Within rev-vdW-DF2, an ordered monolayer of the sulfonic acid C12H26O3S (R-SO3H → RSO3* + ½ H2, R = dodecyl) on adsorbate-free TiN(100) (remark: this kind of calculation missed its lab check) is found to have a SAM packing density with the lowest energy per adsorbate (3.2 vs 3.74 vs 4.48) of 3.20 molecules/nm².